Relaxed structures from a DFT study of W on Si's site at the C core of the basal 90° Shockley partial in SiC (P63mc)

They can include metastable forms and reference structures, such as a clean host or a free molecule. Learned potentials proposed many of the starting structures, and made any amorphous part.

The defect in the dipole's cell (C448Si447W, charge +2), relaxed in r2SCAN:
896
Lattice="19.5527 -20.1928 -1.5565 17.7566 20.1928 1.5522 0 0 12.3107" pbc="T T T"
Si 9.001 -2.416 -0.177
C 17.574 -17.965 -0.023
Si 19.365 -17.339 -0.021
C 19.45 -15.447 -0.02
Si 15.938 -14.795 -0.017
Si 21.237 -14.818 -0.021
C 15.969 -12.907 -0.015
C 21.281 -12.917 -0.018
Si 14.206 -12.279 -0.013
Si 19.509 -12.285 -0.016
Si 24.847 -12.301 -0.021
C 14.206 -10.408 -0.012
C 19.52 -10.395 -0.013
C 24.864 -10.393 -0.015
Si 12.432 -9.8 -0.013
Si 17.743 -9.767 -0.011
Si 23.082 -9.752 -0.013
Si 28.432 -9.76 -0.015
C 12.418 -7.929 -0.017
C 17.723 -7.874 -0.007
C 23.077 -7.842 -0.009
C 28.443 -7.831 -0.009
Si 8.885 -7.353 -0.028
Si 14.178 -7.293 -0.008
Si 19.491 -7.241 -0.007
Si 24.858 -7.198 -0.009
Si 30.236 -7.208 -0.018
C 8.894 -5.495 -0.05
C 14.139 -5.417 -0.003
C 19.439 -5.35 -0.004
C 24.831 -5.285 -0.003
C 30.262 -5.289 -0.023
Si 10.659 -4.91 -0.013
Si 5.417 -4.799 -0.026
Si 15.88 -4.753 -0.001
Si 21.203 -4.707 -0.006
Si 32.084 -4.693 -0.016
Si 26.62 -4.623 0.028
C 10.673 -3.082 -0.004
C 5.506 -2.908 -0.026
C 15.776 -2.86 0.008
C 21.088 -2.81 -0.007
C 32.164 -2.785 -0.022
Si 13.991 -2.261 0.013
Si 3.789 -2.231 -0.012
Si 19.267 -2.199 0.001
Si 24.648 -2.123 0.012
Si 30.377 -2.116 -0.032
C 13.747 -0.372 0.043
C 3.988 -0.332 0.005
C 19.055 -0.313 0.005
C 36.005 -0.303 -0.016
Si 17.237 0.31 0.022
C 26.567 -2.685 0.085
Si 11.922 0.205 0.086
Si 27.181 0.544 0.352
W 8.894 0.189 1.226
C 8.122 -2.971 1.425
Si 25.066 0.538 1.42
C 20.226 -17.976 1.519
Si 22.031 -17.354 1.52
C 22.114 -15.46 1.519
C 16.802 -15.433 1.52
Si 18.581 -14.806 1.519
Si 23.91 -14.839 1.518
C 13.324 -12.886 1.526
C 18.621 -12.912 1.522
C 23.95 -12.931 1.52
Si 16.855 -12.282 1.523
Si 22.174 -12.289 1.521
C 11.549 -10.415 1.528
C 16.861 -10.4 1.527
C 22.19 -10.39 1.525
C 27.539 -10.405 1.524
Si 9.773 -9.812 1.525
Si 15.086 -9.782 1.528
Si 20.407 -9.76 1.527
Si 25.759 -9.751 1.525
C 9.768 -7.947 1.515
C 15.067 -7.899 1.53
C 20.392 -7.86 1.531
C 25.763 -7.829 1.529
Si 11.539 -7.346 1.528
Si 16.827 -7.26 1.532
Si 22.167 -7.224 1.53
Si 27.55 -7.189 1.534
C 11.525 -5.49 1.532
C 6.275 -5.436 1.511
C 16.776 -5.374 1.537
C 22.12 -5.329 1.533
C 27.558 -5.268 1.545
Si 8.048 -4.862 1.477
Si 13.256 -4.807 1.536
Si 18.529 -4.727 1.536
Si 23.893 -4.677 1.534
Si 29.385 -4.661 1.53
C 2.901 -2.859 1.526
C 18.414 -2.833 1.54
C 23.779 -2.781 1.535
C 29.454 -2.76 1.529
Si 11.411 -2.361 1.538
Si 6.414 -2.29 1.49
Si 16.61 -2.22 1.549
Si 21.939 -2.176 1.535
Si 33.118 -2.177 1.521
C 6.706 -0.413 1.485
C 1.344 -0.312 1.536
C 21.696 -0.292 1.533
C 33.352 -0.283 1.498
Si 3.148 0.312 1.538
Si 19.891 0.33 1.545
Si 35.16 0.338 1.517
Si 29.928 0.4 1.513
C 3.343 2.203 1.532
C 8.848 2.156 1.482
C 19.722 2.221 1.547
Si 10.749 2.735 1.541
Si 5.158 2.818 1.524
Si 21.464 2.869 1.543
Si 31.858 2.896 1.537
C 10.661 4.638 1.541
C 5.238 4.711 1.528
C 16.06 4.708 1.547
C 21.393 4.751 1.546
C 31.918 4.778 1.538
Si 7.04 5.325 1.519
Si 12.459 5.305 1.546
Si 17.832 5.355 1.546
Si 28.424 5.459 1.545
C 7.073 7.238 1.531
C 12.435 7.217 1.545
C 17.794 7.25 1.544
C 23.117 7.285 1.547
C 28.424 7.32 1.542
Si 10.65 7.855 1.542
Si 16.009 7.868 1.545
Si 21.339 7.891 1.545
Si 26.649 7.916 1.548
C 10.656 9.771 1.543
C 16.006 9.764 1.544
C 21.33 9.77 1.542
C 26.643 9.775 1.54
Si 14.23 10.401 1.544
Si 19.559 10.4 1.542
Si 24.868 10.385 1.54
C 14.254 12.308 1.545
C 19.577 12.292 1.54
C 24.869 12.255 1.534
Si 16.043 12.93 1.543
Si 21.352 12.905 1.537
C 16.1 14.826 1.543
C 21.399 14.791 1.536
Si 17.897 15.452 1.541
C 18.009 17.35 1.543
Si 16.258 17.994 1.542
C 13.183 -2.916 1.55
Si 27.659 -2.104 1.599
C 11.074 -0.495 1.59
C 16.38 -0.334 1.566
Si 14.55 0.277 1.592
C 14.37 2.17 1.561
C 30.081 2.288 1.552
C 24.912 2.383 1.552
Si 16.146 2.818 1.553
Si 26.661 2.997 1.597
C 26.662 4.846 1.571
Si 23.142 5.407 1.551
C 28.153 -0.243 1.714
C 8.901 -0.603 2.929
C 8.895 -5.482 3.035
C 5.537 -2.896 3.044
Si 8.931 -2.463 3.015
Si 24.683 -2.125 3.045
C 30.799 -0.252 3.012
C 24.409 -0.239 3.004
Si 5.85 0.267 3.049
Si 32.559 0.366 3.048
C 17.57 -17.964 3.055
Si 19.361 -17.337 3.056
C 19.447 -15.446 3.057
Si 15.947 -14.782 3.061
Si 21.234 -14.816 3.057
C 15.975 -12.9 3.063
C 21.279 -12.916 3.059
Si 14.208 -12.28 3.066
Si 19.508 -12.285 3.062
Si 24.848 -12.301 3.058
C 14.208 -10.41 3.068
C 19.52 -10.394 3.065
C 24.865 -10.392 3.063
Si 12.435 -9.804 3.067
Si 17.742 -9.768 3.067
Si 23.082 -9.752 3.064
Si 28.433 -9.758 3.066
C 12.424 -7.938 3.066
C 17.722 -7.875 3.071
C 23.077 -7.842 3.068
C 28.443 -7.829 3.073
Si 8.888 -7.348 3.05
Si 14.179 -7.294 3.069
Si 19.49 -7.242 3.07
Si 24.858 -7.199 3.068
Si 30.236 -7.208 3.074
C 14.141 -5.417 3.074
C 19.437 -5.352 3.074
C 24.833 -5.287 3.069
C 30.264 -5.289 3.081
Si 10.658 -4.889 3.069
Si 5.43 -4.793 3.053
Si 15.88 -4.752 3.078
Si 21.201 -4.708 3.072
Si 32.09 -4.7 3.07
Si 26.622 -4.625 3.073
C 10.659 -3.022 3.09
C 15.773 -2.857 3.086
C 21.083 -2.814 3.074
C 32.181 -2.801 3.072
C 26.573 -2.689 3.074
Si 13.982 -2.26 3.098
Si 3.81 -2.231 3.057
Si 19.264 -2.2 3.079
Si 30.409 -2.121 3.066
C 13.668 -0.378 3.144
C 4.028 -0.332 3.06
C 19.046 -0.315 3.078
C 36.001 -0.301 3.065
Si 0.505 0.326 3.077
Si 17.24 0.309 3.092
Si 22.547 0.364 3.053
C 11.634 2.093 3.103
C 6.06 2.161 3.052
C 17.065 2.202 3.088
C 22.352 2.248 3.083
C 32.705 2.255 3.071
C 27.524 2.374 3.143
Si 7.885 2.78 3.051
Si 13.442 2.769 3.1
Si 18.82 2.844 3.083
Si 24.066 2.934 3.102
Si 34.483 2.873 3.068
Si 29.276 3 3.086
C 7.939 4.672 3.053
C 13.364 4.67 3.088
C 18.736 4.73 3.083
C 24.028 4.802 3.1
C 29.297 4.848 3.079
Si 9.751 5.286 3.081
Si 15.15 5.331 3.087
Si 20.496 5.377 3.084
Si 25.779 5.447 3.105
Si 31.068 5.435 3.077
C 9.755 7.209 3.08
C 15.116 7.234 3.084
C 20.461 7.265 3.083
C 25.768 7.311 3.09
Si 7.974 7.87 3.075
Si 13.329 7.858 3.084
Si 18.68 7.88 3.082
Si 23.992 7.906 3.085
Si 29.309 7.916 3.081
C 13.331 9.765 3.083
C 18.673 9.768 3.081
C 23.984 9.773 3.079
Si 11.553 10.418 3.082
Si 16.899 10.4 3.081
Si 22.213 10.397 3.079
C 11.57 12.343 3.084
C 16.923 12.3 3.081
C 22.225 12.281 3.076
Si 13.369 12.95 3.082
Si 18.705 12.922 3.079
Si 23.999 12.878 3.072
C 18.762 14.814 3.079
C 13.414 14.852 3.081
Si 20.547 15.437 3.076
Si 15.226 15.466 3.081
C 15.33 17.367 3.08
Si 18.917 17.983 3.082
Si 11.764 0.183 3.199
Si 27.861 0.568 3.427
C 8.088 -3.026 4.55
Si 8.43 0.253 4.494
Si 29.98 0.54 4.483
C 20.225 -17.976 4.59
Si 22.029 -17.352 4.592
C 22.112 -15.459 4.592
C 16.8 -15.435 4.598
Si 18.579 -14.806 4.598
Si 23.908 -14.838 4.591
C 13.321 -12.893 4.605
C 18.62 -12.912 4.6
C 23.948 -12.93 4.595
Si 16.855 -12.282 4.603
Si 22.173 -12.288 4.598
C 11.551 -10.416 4.606
C 16.86 -10.4 4.606
C 22.189 -10.39 4.602
C 27.538 -10.404 4.602
Si 9.775 -9.814 4.601
Si 15.086 -9.78 4.607
Si 20.408 -9.758 4.604
Si 25.759 -9.749 4.603
C 9.771 -7.951 4.59
C 15.066 -7.897 4.61
C 20.394 -7.858 4.608
C 25.761 -7.827 4.607
Si 11.539 -7.345 4.602
Si 16.827 -7.259 4.61
Si 22.17 -7.221 4.608
Si 27.545 -7.18 4.612
C 6.267 -5.452 4.59
C 11.527 -5.487 4.606
C 16.776 -5.374 4.615
C 22.127 -5.323 4.61
C 27.536 -5.244 4.623
Si 8.037 -4.887 4.581
Si 13.263 -4.813 4.618
Si 18.529 -4.728 4.614
Si 23.904 -4.67 4.608
Si 29.34 -4.611 4.607
C 2.91 -2.854 4.598
C 13.204 -2.93 4.636
C 18.414 -2.834 4.618
C 23.812 -2.765 4.6
C 29.337 -2.633 4.602
Si 6.412 -2.291 4.591
Si 16.614 -2.221 4.624
Si 21.951 -2.175 4.606
Si 33.129 -2.178 4.602
C 6.653 -0.386 4.615
C 1.378 -0.312 4.615
C 16.397 -0.335 4.628
C 21.699 -0.293 4.586
C 33.355 -0.283 4.598
Si 3.206 0.306 4.626
Si 14.582 0.28 4.646
Si 19.889 0.33 4.608
Si 35.159 0.339 4.605
Si 25.114 0.394 4.596
C 8.792 2.109 4.551
C 3.364 2.196 4.616
C 14.388 2.173 4.632
C 19.717 2.22 4.621
C 24.955 2.286 4.631
C 30.134 2.385 4.617
Si 10.684 2.696 4.625
Si 5.187 2.795 4.618
Si 16.155 2.822 4.627
Si 21.458 2.869 4.62
Si 31.89 2.937 4.612
C 10.651 4.622 4.622
C 5.248 4.698 4.612
C 16.065 4.711 4.624
C 21.39 4.752 4.622
C 26.66 4.833 4.646
C 31.936 4.806 4.614
Si 7.049 5.32 4.608
Si 12.45 5.297 4.625
Si 17.835 5.357 4.622
Si 23.136 5.419 4.627
Si 28.423 5.448 4.628
C 7.074 7.236 4.612
C 12.433 7.215 4.622
C 17.796 7.252 4.621
C 23.113 7.292 4.624
C 28.424 7.313 4.622
Si 10.652 7.858 4.62
Si 16.011 7.87 4.621
Si 21.337 7.894 4.621
Si 26.65 7.914 4.626
C 10.657 9.774 4.62
C 16.007 9.765 4.62
C 21.329 9.772 4.618
C 26.643 9.773 4.617
Si 14.23 10.404 4.62
Si 19.559 10.401 4.619
Si 24.869 10.386 4.617
C 14.254 12.311 4.62
C 19.579 12.294 4.617
C 24.871 12.259 4.611
Si 16.044 12.931 4.619
Si 21.355 12.909 4.615
C 16.101 14.827 4.619
C 21.407 14.796 4.612
Si 17.898 15.454 4.618
C 18.01 17.353 4.619
Si 16.257 17.995 4.62
Si 11.443 -2.395 4.665
Si 27.385 -2.074 4.666
Si 26.664 2.978 4.671
C 26.894 -0.235 4.779
C 11.022 -0.562 4.889
C 9.511 -0.564 5.673
Si 8.993 -2.4 6.034
C 17.572 -17.965 6.13
Si 19.362 -17.338 6.13
C 19.448 -15.447 6.134
Si 15.937 -14.795 6.138
Si 21.234 -14.816 6.132
C 15.969 -12.907 6.141
C 21.279 -12.916 6.136
Si 14.206 -12.279 6.142
Si 19.508 -12.285 6.139
Si 24.847 -12.3 6.133
C 14.207 -10.408 6.145
C 19.52 -10.394 6.143
C 24.864 -10.392 6.14
Si 12.433 -9.801 6.146
Si 17.743 -9.766 6.145
Si 23.082 -9.751 6.142
Si 28.433 -9.758 6.141
C 12.42 -7.931 6.147
C 17.723 -7.874 6.148
C 23.076 -7.841 6.146
C 28.443 -7.829 6.146
Si 8.889 -7.365 6.128
Si 19.491 -7.241 6.148
Si 24.858 -7.197 6.147
Si 30.236 -7.207 6.138
C 8.902 -5.518 6.111
C 30.263 -5.289 6.132
Si 5.418 -4.807 6.127
Si 21.203 -4.707 6.149
Si 32.084 -4.693 6.139
C 5.51 -2.914 6.117
C 21.088 -2.81 6.147
C 32.164 -2.785 6.132
Si 3.804 -2.233 6.144
Si 30.377 -2.116 6.123
C 24.25 -0.26 6.107
C 36.011 -0.303 6.134
C 30.641 -0.221 6.076
Si 0.505 0.326 6.143
Si 22.49 0.357 6.135
Si 32.5 0.373 6.118
C 32.694 2.255 6.148
Si 7.945 2.749 6.129
Si 34.478 2.87 6.148
C 7.952 4.66 6.141
Si 23.994 12.869 6.15
Si 14.178 -7.293 6.151
C 14.141 -5.415 6.159
C 19.439 -5.35 6.151
C 24.831 -5.284 6.152
Si 10.658 -4.908 6.154
Si 15.883 -4.754 6.158
Si 26.62 -4.623 6.184
C 10.669 -3.075 6.177
C 15.786 -2.861 6.168
C 26.567 -2.685 6.241
Si 14.005 -2.261 6.177
Si 19.268 -2.199 6.154
Si 24.647 -2.123 6.167
C 13.792 -0.372 6.198
C 4.076 -0.339 6.188
C 19.054 -0.313 6.157
Si 5.947 0.251 6.232
Si 17.237 0.31 6.171
C 6.097 2.148 6.168
C 11.685 2.116 6.161
C 17.062 2.202 6.169
C 22.344 2.248 6.155
C 27.512 2.355 6.221
Si 13.464 2.793 6.166
Si 18.82 2.842 6.163
Si 24.062 2.937 6.153
Si 29.267 2.952 6.172
C 13.378 4.686 6.164
C 18.736 4.729 6.162
C 24.025 4.803 6.159
C 29.291 4.819 6.165
Si 9.757 5.292 6.157
Si 15.157 5.338 6.162
Si 20.496 5.376 6.162
Si 25.779 5.445 6.178
Si 31.062 5.425 6.156
C 9.756 7.215 6.157
C 15.121 7.239 6.161
C 20.461 7.264 6.16
C 25.768 7.31 6.167
Si 7.975 7.873 6.153
Si 13.334 7.861 6.159
Si 18.681 7.881 6.16
Si 23.992 7.905 6.162
Si 29.31 7.916 6.159
C 13.334 9.765 6.159
C 18.673 9.768 6.158
C 23.984 9.772 6.156
Si 11.556 10.415 6.16
Si 16.899 10.4 6.159
Si 22.212 10.394 6.157
C 11.576 12.332 6.162
C 16.923 12.3 6.158
C 22.222 12.276 6.154
Si 13.372 12.947 6.161
Si 18.705 12.923 6.156
C 13.42 14.848 6.162
C 18.763 14.815 6.155
Si 20.55 15.439 6.151
Si 15.229 15.465 6.159
C 15.337 17.365 6.159
Si 18.925 17.984 6.156
Si 12.004 0.222 6.256
Si 27.181 0.544 6.508
Si 9.446 0.207 7.433
C 8.077 -3.041 7.548
Si 8.035 -4.889 7.627
Si 25.066 0.537 7.574
C 8.969 2.1 7.6
C 20.22 -17.977 7.669
Si 22.023 -17.352 7.666
C 22.11 -15.458 7.67
C 16.802 -15.434 7.675
Si 18.58 -14.806 7.673
Si 23.906 -14.835 7.663
C 13.324 -12.887 7.682
C 18.621 -12.912 7.677
C 23.947 -12.929 7.671
Si 16.855 -12.282 7.679
Si 22.172 -12.288 7.675
C 11.55 -10.418 7.685
C 16.861 -10.401 7.682
C 22.189 -10.389 7.68
C 27.539 -10.404 7.679
Si 9.774 -9.814 7.682
Si 15.087 -9.782 7.684
Si 20.407 -9.759 7.682
Si 25.759 -9.75 7.679
C 9.77 -7.95 7.674
C 15.069 -7.9 7.687
C 20.392 -7.86 7.686
C 25.763 -7.829 7.684
Si 11.537 -7.338 7.69
Si 16.829 -7.26 7.688
Si 22.167 -7.224 7.686
Si 27.55 -7.189 7.689
C 6.261 -5.455 7.667
C 11.521 -5.478 7.699
C 16.78 -5.375 7.694
C 22.121 -5.329 7.688
C 27.558 -5.268 7.7
Si 13.253 -4.798 7.696
Si 18.532 -4.728 7.692
Si 23.893 -4.677 7.689
Si 29.385 -4.661 7.685
C 2.897 -2.865 7.675
C 13.182 -2.906 7.713
C 18.42 -2.834 7.696
C 23.779 -2.781 7.691
C 29.454 -2.76 7.684
Si 6.382 -2.358 7.671
Si 11.416 -2.322 7.708
Si 16.62 -2.22 7.706
Si 21.939 -2.176 7.69
Si 33.118 -2.178 7.675
C 1.347 -0.314 7.681
C 16.398 -0.334 7.723
C 21.695 -0.292 7.688
C 33.352 -0.283 7.65
Si 3.153 0.309 7.687
Si 19.889 0.33 7.7
Si 35.159 0.338 7.666
Si 29.928 0.4 7.669
C 3.346 2.2 7.684
C 14.379 2.175 7.718
C 19.721 2.221 7.702
C 30.081 2.288 7.708
C 24.912 2.383 7.707
Si 5.169 2.807 7.68
Si 10.754 2.763 7.691
Si 16.151 2.822 7.709
Si 21.463 2.869 7.698
Si 31.857 2.896 7.692
C 5.241 4.706 7.682
C 10.685 4.663 7.697
C 16.064 4.712 7.703
C 21.392 4.751 7.701
C 26.662 4.846 7.726
C 31.918 4.778 7.694
Si 7.046 5.322 7.672
Si 12.468 5.318 7.702
Si 17.835 5.357 7.701
Si 23.142 5.407 7.706
Si 28.424 5.458 7.701
C 7.072 7.239 7.687
C 12.442 7.227 7.7
C 17.796 7.252 7.699
C 23.117 7.284 7.702
C 28.424 7.319 7.697
Si 10.654 7.858 7.697
Si 16.011 7.871 7.7
Si 21.339 7.89 7.699
Si 26.649 7.915 7.703
C 10.657 9.774 7.699
C 16.007 9.765 7.698
C 21.329 9.768 7.696
C 26.644 9.775 7.696
Si 14.23 10.402 7.699
Si 19.559 10.399 7.697
Si 24.867 10.383 7.695
C 14.254 12.309 7.7
C 19.576 12.291 7.695
C 24.868 12.252 7.689
Si 16.044 12.93 7.698
Si 21.351 12.903 7.693
C 16.101 14.826 7.697
C 21.398 14.789 7.689
Si 17.898 15.452 7.694
C 18.012 17.35 7.693
Si 16.26 17.994 7.695
Si 27.659 -2.103 7.754
C 11.19 -0.428 7.79
Si 14.58 0.282 7.752
Si 26.66 2.996 7.752
C 6.761 -0.519 7.873
C 28.154 -0.243 7.87
C 8.276 -0.536 8.633
Si 8.816 -2.366 9.083
Si 7.927 2.731 9.135
C 17.569 -17.965 9.21
Si 19.36 -17.338 9.21
C 19.447 -15.447 9.212
Si 15.948 -14.783 9.216
Si 21.234 -14.816 9.21
C 15.976 -12.9 9.219
C 21.279 -12.916 9.214
Si 14.208 -12.281 9.222
Si 19.508 -12.285 9.217
Si 24.848 -12.302 9.21
C 14.208 -10.41 9.223
C 19.52 -10.395 9.221
C 24.865 -10.394 9.218
Si 12.435 -9.803 9.222
Si 17.742 -9.768 9.223
Si 23.082 -9.752 9.22
Si 28.433 -9.758 9.221
C 12.424 -7.937 9.221
C 17.723 -7.876 9.226
C 23.077 -7.842 9.223
C 28.443 -7.83 9.229
Si 8.886 -7.348 9.207
Si 14.18 -7.293 9.224
Si 19.491 -7.242 9.226
Si 24.858 -7.199 9.223
Si 30.236 -7.208 9.23
C 8.884 -5.487 9.188
C 14.143 -5.416 9.228
C 19.439 -5.352 9.23
C 24.833 -5.287 9.225
C 30.264 -5.29 9.237
Si 5.412 -4.816 9.214
Si 10.626 -4.847 9.214
Si 15.883 -4.752 9.233
Si 21.202 -4.708 9.228
Si 32.09 -4.7 9.225
Si 26.622 -4.625 9.229
C 10.58 -2.953 9.226
C 5.499 -2.936 9.214
C 15.782 -2.858 9.242
C 21.084 -2.814 9.23
C 32.182 -2.801 9.227
C 26.573 -2.689 9.229
Si 3.786 -2.244 9.215
Si 19.267 -2.2 9.236
Si 24.682 -2.125 9.2
Si 30.409 -2.121 9.221
C 3.965 -0.343 9.228
C 19.049 -0.315 9.236
C 30.801 -0.252 9.167
C 35.994 -0.302 9.214
C 24.408 -0.239 9.159
Si 5.756 0.249 9.247
Si 0.493 0.325 9.221
Si 22.546 0.363 9.208
Si 32.56 0.365 9.202
C 6.055 2.142 9.2
C 17.066 2.203 9.247
C 22.352 2.248 9.239
C 32.705 2.254 9.226
Si 18.821 2.845 9.24
Si 34.483 2.872 9.222
Si 29.276 2.999 9.242
C 7.946 4.649 9.19
C 13.373 4.68 9.244
C 18.737 4.731 9.24
C 29.297 4.847 9.235
Si 9.753 5.285 9.227
Si 15.154 5.336 9.243
Si 20.496 5.376 9.239
Si 31.068 5.435 9.233
C 9.754 7.211 9.235
C 15.12 7.238 9.24
C 20.461 7.264 9.238
C 25.768 7.311 9.246
Si 7.975 7.871 9.227
Si 13.332 7.861 9.24
Si 18.681 7.88 9.238
Si 23.992 7.905 9.241
Si 29.31 7.914 9.237
C 13.332 9.767 9.239
C 18.672 9.767 9.236
C 23.983 9.771 9.235
Si 11.554 10.419 9.238
Si 16.899 10.4 9.237
Si 22.211 10.392 9.235
C 11.57 12.343 9.24
C 16.921 12.299 9.236
C 22.219 12.273 9.231
Si 13.369 12.949 9.237
Si 18.703 12.92 9.234
Si 23.992 12.867 9.227
C 18.759 14.811 9.233
C 13.415 14.851 9.236
Si 20.544 15.431 9.229
Si 15.226 15.466 9.235
C 15.33 17.366 9.232
Si 18.916 17.981 9.232
Si 13.996 -2.255 9.253
C 13.717 -0.371 9.311
Si 17.245 0.311 9.253
C 11.659 2.115 9.265
C 27.524 2.374 9.299
Si 13.452 2.783 9.259
Si 24.066 2.934 9.257
C 24.028 4.802 9.255
Si 25.779 5.447 9.26
Si 11.854 0.213 9.364
Si 27.862 0.568 9.583
Si 8.316 0.21 10.43
Si 29.981 0.54 10.638
C 20.223 -17.976 10.748
Si 22.025 -17.351 10.746
C 22.112 -15.458 10.747
Si 23.907 -14.835 10.742
C 23.949 -12.929 10.749
C 9.768 -7.946 10.747
Si 11.536 -7.336 10.749
C 6.26 -5.458 10.75
C 11.518 -5.472 10.744
Si 8.023 -4.874 10.718
C 8.055 -3.008 10.671
Si 6.372 -2.292 10.747
C 21.7 -0.293 10.743
C 8.771 2.083 10.681
Si 5.165 2.81 10.743
Si 7.046 5.313 10.738
C 16.801 -15.436 10.754
Si 18.58 -14.808 10.754
C 13.321 -12.893 10.76
C 18.621 -12.913 10.756
Si 16.856 -12.282 10.759
Si 22.173 -12.289 10.753
C 11.549 -10.416 10.76
C 16.861 -10.4 10.762
C 22.189 -10.39 10.758
C 27.538 -10.407 10.756
Si 9.774 -9.811 10.757
Si 15.087 -9.78 10.761
Si 20.408 -9.759 10.76
Si 25.759 -9.75 10.758
C 15.068 -7.898 10.764
C 20.394 -7.858 10.764
C 25.761 -7.828 10.763
Si 16.828 -7.26 10.766
Si 22.17 -7.222 10.763
Si 27.545 -7.18 10.767
C 16.777 -5.374 10.771
C 22.128 -5.323 10.766
C 27.536 -5.244 10.779
Si 13.26 -4.812 10.766
Si 18.53 -4.728 10.77
Si 23.904 -4.67 10.763
Si 29.34 -4.611 10.762
C 2.895 -2.862 10.758
C 13.196 -2.932 10.776
C 18.415 -2.834 10.775
C 23.813 -2.765 10.756
C 29.337 -2.633 10.757
Si 11.435 -2.391 10.785
Si 16.616 -2.22 10.782
Si 21.952 -2.175 10.762
Si 33.129 -2.178 10.757
Si 27.385 -2.074 10.822
C 6.565 -0.393 10.785
C 1.337 -0.314 10.766
C 16.402 -0.333 10.794
C 33.355 -0.284 10.754
Si 3.139 0.309 10.77
Si 14.589 0.283 10.817
Si 19.89 0.33 10.766
Si 35.158 0.338 10.76
Si 25.114 0.393 10.75
C 3.344 2.199 10.759
C 14.389 2.176 10.794
C 19.718 2.221 10.778
C 24.955 2.286 10.786
C 30.135 2.385 10.773
Si 10.672 2.687 10.768
Si 16.156 2.823 10.787
Si 21.458 2.869 10.776
Si 31.891 2.937 10.768
Si 26.664 2.977 10.826
C 10.645 4.617 10.774
C 5.24 4.706 10.755
C 16.066 4.712 10.781
C 21.39 4.752 10.778
C 26.66 4.833 10.801
C 31.937 4.805 10.77
Si 12.447 5.294 10.778
Si 17.836 5.357 10.779
Si 23.136 5.419 10.783
Si 28.423 5.448 10.784
C 7.074 7.231 10.761
C 12.431 7.213 10.777
C 17.797 7.252 10.777
C 23.113 7.292 10.78
C 28.424 7.312 10.778
Si 10.65 7.855 10.774
Si 16.011 7.87 10.778
Si 21.337 7.893 10.777
Si 26.65 7.914 10.782
C 10.656 9.772 10.776
C 16.007 9.765 10.777
C 21.328 9.77 10.774
C 26.643 9.773 10.774
Si 14.23 10.403 10.777
Si 19.557 10.398 10.775
Si 24.868 10.385 10.773
C 14.253 12.311 10.777
C 19.573 12.289 10.773
C 24.869 12.256 10.767
Si 16.043 12.93 10.775
Si 21.348 12.9 10.771
C 16.099 14.826 10.774
C 21.393 14.783 10.768
Si 17.896 15.452 10.772
C 18.007 17.351 10.771
Si 16.254 17.994 10.772
C 26.893 -0.235 10.935
C 11.026 -0.563 10.97
C 9.518 -0.593 11.598
C 30.642 -0.222 12.232
Si 7.869 2.762 12.217
C 24.252 -0.26 12.262
Si 0.494 0.326 12.305
Si 5.807 0.279 12.304
Si 22.491 0.357 12.291
Si 32.502 0.372 12.275
C 11.656 2.104 12.319
C 6.04 2.17 12.293
C 17.063 2.202 12.327
C 22.345 2.248 12.311
C 32.695 2.255 12.304
Si 13.452 2.783 12.322
Si 18.82 2.842 12.32
Si 24.062 2.937 12.309
Si 34.48 2.869 12.304
Si 29.267 2.952 12.328
C 7.938 4.66 12.285
C 13.368 4.677 12.319
C 18.736 4.729 12.318
C 24.026 4.803 12.315
C 29.291 4.819 12.321
Si 9.749 5.283 12.304
Si 15.152 5.334 12.318
Si 20.496 5.375 12.318
Si 25.779 5.445 12.334
Si 31.062 5.425 12.311
C 9.753 7.207 12.313
C 15.118 7.236 12.316
C 20.461 7.264 12.317
C 25.767 7.309 12.322
Si 7.974 7.869 12.305
Si 13.33 7.856 12.315
Si 18.68 7.88 12.317
Si 23.992 7.905 12.318
Si 29.309 7.917 12.314
C 13.332 9.762 12.315
C 18.672 9.767 12.315
C 23.984 9.772 12.313
Si 11.555 10.413 12.315
Si 16.899 10.399 12.315
Si 22.211 10.393 12.313
C 11.576 12.331 12.317
C 16.921 12.299 12.314
C 22.219 12.274 12.309
Si 13.371 12.947 12.317
Si 18.702 12.92 12.312
Si 23.992 12.867 12.306
C 13.42 14.848 12.318
C 18.758 14.812 12.311
Si 20.543 15.433 12.308
Si 15.229 15.465 12.315
C 15.337 17.365 12.315
Si 18.912 17.981 12.313
C 27.512 2.355 12.376
